Computed values

1. free-standing HfO$_2$ slab (parent phase: tetragonal P42/nmc, orientation: (001), cation layers: 6), Miller indices referred to a 3.6 × 3.6 × 5.2 Å cell, 1 NH$_3$ adsorbed per 25 Å² surface cell on each side: LDA on r2SCAN+rVV10 geometries (remark: not checked against measurements; the film left that phase as it relaxed, and what it became depends on the search) surface excess energy per unit area relative to the parent crystal and gaseous NH$_3$ at 0 K, averaged over both sides 0.428 J/m^2, E − E$_{ref}$ (ref.: bulk monoclinic P21/c with isolated NH$_3$ at 0 K) 227.8 meV per cation
2. free-standing (101) slab of polar orthorhombic (Pca21) Hf$_{0.5}$Zr$_{0.5}$O$_2$ with 8 cation layers, c-axis polarization, alternating hafnium and zirconium planes, HCl uptake of 1 per 37 Å² per side: LDA on r2SCAN+rVV10 geometries (remark: not checked against measurements; includes the effect of the field from its faces' net charge; it may have no barrier to the lower form; only metastable) surface excess energy per unit area relative to the parent crystal and gaseous HCl at 0 K, averaged over both sides 0.835 J/m^2, E − E$_{ref}$ (ref.: bulk monoclinic P21/c with isolated HCl at 0 K) 283.1 meV per cation